According to HSE06@PBE, beta-gallium oxide(100) (thickness t = 6.0 Å) has a computed band gap of 3.95 eV. In the lab, bulk Ga2O3 (β, C2/m) shows an optical gap of 4.7 eV (single crystal, (100) face, UV transmission).

According to HSE06@PBE, GaBP2(11-20) in R3m (thickness t = 7.0 Å) has a computed band gap of 1.45 eV.